r2SCAN run on largely disordered Ir₃La on top of a-ZrO₂ (remark: a learned potential made the glass) finished: vacuum work function of the electrode cleaved from the insulator = 2.743 eV, work of adhesion Wad for rigid separation = 3.595 J/m^2
r2SCAN run on crystalline Ir₃Au on top of a-ZrO₂ (remark: a learned potential made the glass) finished: vacuum work function of the electrode cleaved from the insulator = 5.486 eV, work of adhesion Wad for rigid separation = 1.456 J/m^2
r2SCAN run on BaW on top of a-Al₂O₃ (remark: a learned potential made the glass) finished: vacuum work function of the electrode cleaved from the insulator = 2.280 eV, work of adhesion Wad for rigid separation = 2.158 J/m^2
r2SCAN run on crystalline Mo₃HfN₄ on top of a-ZrO₂ (remark: a learned potential made the glass) finished: vacuum work function of the electrode cleaved from the insulator = 3.291 eV, work of adhesion Wad for rigid separation = 2.541 J/m^2